Calculated properties

When the reaction Ge-S + H2 → Ge-H + H-S of one molecule with one Ge-S bond in GeS2 in the amorphous state (at one 2.25 Å bond picked for a low transition state, with the attacked Ge bonded to 4 S, and the leaving S to 2 Ge at an angle of 104° to the bond) is calculated with PBE0-D3(BJ) on r2SCAN+rVV10 geometries (remark: a learned potential made the glass; the highest of 2 saddles; a higher saddle may lie on the way), the theoretical zone-center band gap of the transition-state supercell is 2.68 eV. We ran PBE0-D3(BJ) on r2SCAN+rVV10 geometries on the reaction C-C + HBr → C-Br + H-C of one molecule with one C-C bond in hydrogen-containing amorphous carbon (36 at.% H, cell formula C96H54) (at one 1.58 Å bond picked for a low transition state, with the attacked C bonded to 4 C, and the leaving C to 1 H and 2 C at angles of 110° and 125° to the bond) (remark: the glass is a bond-switching model; a higher saddle may lie on the way) and found that its theoretical zone-center band gap of the transition-state supercell is 2.42 eV. We ran PBE0-D3(BJ) on r2SCAN+rVV10 geometries on the reaction La-O + NH3 → La-NH2 + H-O of one molecule with one La-O bond in La2Hf2O7 in the amorphous state (at one 2.57 Å bond picked as typical, with the attacked La bonded to 6 O, and the leaving O to 4 La at angles of 97°, 98° and 146° to the bond) (remark: a learned potential made the glass) and found that its theoretical zone-center band gap of the bare supercell before adding the molecule is 5.87 eV. When the reaction P=O + H2 → P(H)-OH of one molecule with one P=O bond in borophosphosilicate glass with three B and two P to 14 Si (modelled as Si28B6P4O75) (at one 1.45 Å bond picked for a low product, with the attacked P bonded to 4 O, and the double bond's O to 1 P) is calculated with PBE0-D3(BJ) on r2SCAN+rVV10 geometries (remark: the glass is a bond-switching model), the theoretical zone-center band gap of the bare supercell before adding the molecule is 7.77 eV, the theoretical Γ-point band gap of the supercell in the pre-reaction complex is 7.83 eV, the theoretical zone-center band gap of the transition-state supercell is 6.72 eV and the theoretical Γ-point band gap of the product supercell is 7.55 eV. When the reaction Al-N + H2S → Al-SH + H-N of one molecule with one Al-N bond in AlN in the amorphous state (at one 1.81 Å bond picked for a low transition state and for a low product, with the attacked Al bonded to 4 N, and the leaving N to 4 Al at angles of 86°, 109° and 126° to the bond) is calculated with r2SCAN+rVV10 (remark: a learned potential made the glass), the theoretical zone-center band gap of the bare supercell before adding the molecule is 2.69 eV and the theoretical Γ-point band gap of the supercell in the pre-reaction complex is 2.82 eV. We ran PBE0-D3(BJ) on r2SCAN+rVV10 geometries on the reaction Nb-O + NH3 → Nb-NH2 + H-O of one molecule with one Nb-O bond in Nb2O5 in the amorphous state (at one 1.86 Å bond picked for a low product, with the attacked Nb bonded to 5 O, and the leaving O to 2 Nb at an angle of 110° to the bond) (remark: a learned potential made the glass) and found that its theoretical zone-center band gap of the bare supercell before adding the molecule is 4.88 eV and its theoretical Γ-point band gap of the supercell in the pre-reaction complex is 4.82 eV. When the reaction B-N + HCl → B-Cl + H-N of one molecule with one B-N bond in trigonally bonded (sp²) a-BN (at one 1.47 Å bond picked as typical, with the attacked B bonded to 3 N, and the leaving N to 3 B at angles of 110° and 122° to the bond) is calculated with PBE0-D3(BJ) on r2SCAN+rVV10 geometries (remark: the glass is a bond-switching model), the theoretical zone-center band gap of the bare supercell before adding the molecule is 4.21 eV. We ran r2SCAN+rVV10 on the reaction As-Se + H2 → As-H + H-Se of one molecule with one As-Se bond in amorphous As2Se3 (at one 2.42 Å bond picked as typical, with the attacked As bonded to 3 Se, and the leaving Se to 2 As at an angle of 91° to the bond) (remark: a learned potential made the glass; the attacked bond doesn't fully break) and found that its theoretical zone-center band gap of the transition-state supercell is 1.34 eV and its theoretical Γ-point band gap of the product supercell is 1.10 eV. When the reaction In-O + H2 → In-H + H-O of one molecule with one In-O bond in amorphous InGaZnO4 (at one 2.18 Å bond picked as typical, with the attacked In bonded to 5 O, and the leaving O to 1 Ga, 1 Zn and 1 In at angles of 114° and 126° to the bond) is calculated with r2SCAN+rVV10 (remark: a learned potential made the glass; reducing the cations instead may be far more favourable), the theoretical zone-center band gap of the transition-state supercell is 1.47 eV and the theoretical Γ-point band gap of the product supercell is 1.53 eV. When the reaction Zn-O + NH3 → Zn-NH2 + H-O of one molecule with one Zn-O bond in amorphous Zn2SiO4 (at one 1.94 Å bond picked as typical, with the attacked Zn bonded to 4 O, and the leaving O to 1 Si and 2 Zn at angles of 106° and 113° to the bond) is calculated with r2SCAN+rVV10 (remark: a learned potential made the glass; the attacked bond doesn't fully break), the theoretical zone-center band gap of the transition-state supercell is 2.65 eV and the theoretical Γ-point band gap of the product supercell is 2.15 eV. We ran r2SCAN+rVV10 on the reaction Ge-Ge + CH3OH → Ge-OCH3 + H-Ge of one molecule with one Ge-Ge bond in GeSe in the amorphous state (at one 2.6 Å bond picked as typical, with the attacked Ge bonded to 3 Se and 1 Ge, and the leaving Ge to 2 Se and 1 Ge at angles of 94° and 103° to the bond) (remark: a learned potential made the glass; the attacked bond doesn't fully break) and found that its theoretical zone-center band gap of the transition-state supercell is 0.93 eV and its theoretical Γ-point band gap of the product supercell is 0.94 eV. We ran PBE0-D3(BJ) on r2SCAN+rVV10 geometries on the reaction Si-O + NH3 → Si-NH2 + H-O of one molecule with one Si-O bond in BSG dielectric containing four boron atoms per 15 silicon atoms (represented by Si30B8O72) (at one 1.62 Å bond picked for a low transition state, with the attacked Si bonded to 4 O, and the leaving O to 1 B and 1 Si at an angle of 126° to the bond) (remark: the glass is a bond-switching model) and found that its theoretical zone-center band gap of the bare supercell before adding the molecule is 8.25 eV, its theoretical Γ-point band gap of the supercell in the pre-reaction complex is 6.33 eV and its theoretical Γ-point band gap of the product supercell is 7.39 eV. We ran PBE0-D3(BJ) on r2SCAN+rVV10 geometries on the reaction Si-O + H2S → Si-SH + H-O of one molecule with one Si-O bond in La2Si2O7 in the amorphous state (at one 1.66 Å bond picked as typical, with the attacked Si bonded to 4 O, and the leaving O to 2 Si at an angle of 118° to the bond) (remark: a learned potential made the glass) and found that its theoretical zone-center band gap of the bare supercell before adding the molecule is 6.96 eV, its theoretical Γ-point band gap of the supercell in the pre-reaction complex is 6.79 eV and its theoretical Γ-point band gap of the product supercell is 6.77 eV. We ran r2SCAN+rVV10 on the reaction Si-O + H2S → Si-SH + H-O of one molecule with one Si-O bond in hybrid organosilica glass (SiCOH) with CH2 substituted for one in four bridging oxygens (simulation cell Si32C16O48H32) (at one 1.63 Å bond picked for a low transition state, with the attacked Si bonded to 3 O and 1 C, and the leaving O to 2 Si at an angle of 138° to the bond) (remark: the glass is a bond-switching model) and found that its theoretical zone-center band gap of the bare supercell before adding the molecule is 5.43 eV, its theoretical Γ-point band gap of the supercell in the pre-reaction complex is 5.12 eV, its theoretical zone-center band gap of the transition-state supercell is 4.94 eV and its theoretical Γ-point band gap of the product supercell is 5.37 eV. When the reaction Hf-N + H2 → Hf-H + H-N of one molecule with one Hf-N bond in amorphous Hf2Si2O5N2 (at one 2.05 Å bond picked for a low transition state, with the attacked Hf bonded to 4 O and 1 N, and the leaving N to 1 Si and 2 Hf at angles of 99° and 122° to the bond) is calculated with PBE0-D3(BJ) on r2SCAN+rVV10 geometries (remark: a learned potential made the glass), the theoretical zone-center band gap of the bare supercell before adding the molecule is 5.32 eV and the theoretical Γ-point band gap of the supercell in the pre-reaction complex is 5.26 eV. We ran PBE0-D3(BJ) on r2SCAN+rVV10 geometries on the reaction B-N + HBr → B-Br + H-N of one molecule with one B-N bond in Si28B24N54C8H10 model of amorphous SiBCN with 8 at.% hydrogen (at one 1.44 Å bond picked as typical, with the attacked B bonded to 2 N and 1 C, and the leaving N to 1 H and 2 B at angles of 104° and 114° to the bond) (remark: the glass is a bond-switching model; this glass's gap and easiest reactions may be those of defects; the molecule splits at another bond first) and found that its theoretical Γ-point band gap of the product supercell is 4.49 eV. When the reaction Se-Se + H2 → Se-H + H-Se of one molecule with one Se-Se bond in amorphous GeSe2 (at one 2.31 Å bond picked for a low transition state and for a low product, with the attacked Se bonded to 1 Se and 1 Ge, and the leaving Se to 1 Se and 1 Ge at an angle of 100° to the bond) is calculated with PBE0-D3(BJ) on r2SCAN+rVV10 geometries (remark: a learned potential made the glass), the theoretical zone-center band gap of the bare supercell before adding the molecule is 2.25 eV, the theoretical Γ-point band gap of the supercell in the pre-reaction complex is 2.24 eV and the theoretical Γ-point band gap of the product supercell is 2.27 eV. When the reaction Zr-O + HBr → Zr-Br + H-O of one molecule with one Zr-O bond in Zr2Al2O7 in the amorphous state (at one 2.03 Å bond picked for a low transition state, with the attacked Zr bonded to 7 O, and the leaving O to 1 Al and 2 Zr at angles of 104° and 129° to the bond) is calculated with PBE0-D3(BJ) on r2SCAN+rVV10 geometries (remark: a learned potential made the glass), the theoretical zone-center band gap of the bare supercell before adding the molecule is 5.81 eV. When the reaction Hf-O + NH3 → Hf-NH2 + H-O of one molecule with one Hf-O bond in HfAl2O5 in the amorphous state (at one 1.95 Å bond picked for a low transition state, with the attacked Hf bonded to 6 O, and the leaving O to 1 Al and 1 Hf at an angle of 161° to the bond) is calculated with PBE0-D3(BJ) on r2SCAN+rVV10 geometries (remark: a learned potential made the glass; the attacked bond doesn't fully break), the theoretical zone-center band gap of the transition-state supercell is 6.39 eV and the theoretical Γ-point band gap of the product supercell is 6.47 eV. We ran PBE0-D3(BJ) on r2SCAN+rVV10 geometries on the reaction Si-Si + HBr → Si-Br + H-Si of one molecule with one Si-Si bond in a-Si:H with 10 at.% H (H12Si108 model) (at one 2.43 Å bond picked for a low product, with the attacked Si bonded to 4 Si, and the leaving Si to 4 Si at angles of 62°, 91° and 119° to the bond) (remark: a learned potential made the glass; the molecule falls apart with no barrier) and found that its theoretical Γ-point band gap of the product supercell is 2.25 eV. When the reaction Si-O + HCl → Si-Cl + H-O of one molecule with one Si-O bond in HfSiO4 in the amorphous state (at one 1.62 Å bond picked as typical, with the attacked Si bonded to 4 O, and the leaving O to 2 Si at an angle of 138° to the bond) is calculated with PBE0-D3(BJ) on r2SCAN+rVV10 geometries (remark: a learned potential made the glass), the theoretical zone-center band gap of the bare supercell before adding the molecule is 6.57 eV and the theoretical Γ-point band gap of the supercell in the pre-reaction complex is 6.47 eV. When the reaction Si-O + H2S → Si-SH + H-O of one molecule with one Si-O bond in organosilica glass (SiCOH) with equimolar CH3 and Si (model composition Si22C22O33H66) (at one 1.63 Å bond picked as typical, with the attacked Si bonded to 3 O and 1 C, and the leaving O to 2 Si at an angle of 133° to the bond) is calculated with r2SCAN+rVV10 (remark: the glass is a bond-switching model), the theoretical zone-center band gap of the bare supercell before adding the molecule is 5.89 eV, the theoretical Γ-point band gap of the supercell in the pre-reaction complex is 4.85 eV, the theoretical zone-center band gap of the transition-state supercell is 4.67 eV and the theoretical Γ-point band gap of the product supercell is 5.39 eV. We ran PBE0-D3(BJ) on r2SCAN+rVV10 geometries on the reaction Si-Si + H2S → Si-SH + H-Si of one molecule with one Si-Si bond in a-SiC:H (42 at.% H, Si40C44H60) (at one 2.39 Å bond picked for a low product, with the attacked Si bonded to 2 C and 2 Si, and the leaving Si to 1 H, 2 C and 1 Si at angles of 98°, 116° and 116° to the bond) (remark: the glass is a bond-switching model) and found that its theoretical zone-center band gap of the bare supercell before adding the molecule is 4.35 eV, its theoretical Γ-point band gap of the supercell in the pre-reaction complex is 4.31 eV, its theoretical zone-center band gap of the transition-state supercell is 4.05 eV and its theoretical Γ-point band gap of the product supercell is 4.36 eV. We ran PBE0-D3(BJ) on r2SCAN+rVV10 geometries on the reaction Si-Si + H2 → Si-H + H-Si of one molecule with one Si-Si bond in amorphous hydrogenated silicon-rich nitride (SiN:H) with 13 atomic percent hydrogen (simulation cell Si52N56H16) (at one 2.43 Å bond picked as typical, with the attacked Si bonded to 1 H, 2 N and 1 Si, and the leaving Si to 3 N and 1 Si at angles of 91°, 98° and 145° to the bond) (remark: the glass is a bond-switching model) and found that its theoretical zone-center band gap of the bare supercell before adding the molecule is 3.99 eV, its theoretical Γ-point band gap of the supercell in the pre-reaction complex is 3.98 eV, its theoretical zone-center band gap of the transition-state supercell is 3.79 eV and its theoretical Γ-point band gap of the product supercell is 4.21 eV.